DFT results

Task: estimate the LAK on r2SCAN geometries result for an In atom (bonded to 6 O; to 5 O without the defect; 2.97 Å from the defect) at an O vacancy holding two H (charge +2; as one H on metal and a hydroxyl; the missing O was bonded to 1 In and 2 Ga; nearest metals In at 2.0 Å, Ga at 2.2 Å, Ga at 2.2 Å, Ga at 3.2 Å and In at 3.3 Å) in amorphous In-Ga-O with In:Ga = 1:1 (remark: such values missed their lab check, which had only other elements; a learned potential made the glass; the structure isn't a minimum in HSE06).
Answer: ¹¹⁵In NMR quadrupolar coupling parameter C_Q -312 MHz